{"compound": "Ca(OH)2", "space_group": "P-3m1", "system": "orbitals: Ca H O", "method": "r2SCAN+rVV10", "theoretical difference between the minimum direct gap and the fundamental band gap of the freestanding monolayer [eV]": 0.00, "ionisation energy of a free-standing layer [eV]": 5.23, "vacuum potential step across an isolated monolayer [eV]": 0.00, "theoretical Eg(monolayer) − Eg(bulk) [eV]": -0.46, "total magnetic moment per area of an isolated single layer [μB per nm²]": 0}